Computed values

* Na$_{3}$PO$_{4}$ (No. 31): GGA-PBEsol volumetric mass density 2.48 g/cm³, energy relative to competing phases -133 meV per atom